Simulation summary

polar orthorhombic (Pca21) HfO$_{2}$ with Sr on 3.12% of the cation sites and compensating vacancies on 1.56% of the O sites, in-plane lattice fixed to the polar phase's (001) plane at -3% biaxial strain, most stable orientation of this phase, one Hf$_{31}$SrO$_{63}$ special quasirandom structure; r2SCAN (remark: not checked against measurements); smallest of the three pseudocubic lattice parameters: 4.884 Å; pseudocubic lattice parameter b$_{pc}$, with a$_{pc}$ ≤ b$_{pc}$ ≤ c$_{pc}$: 5.101 Å; long-axis lattice parameter of the pseudocubic cell: 5.315 Å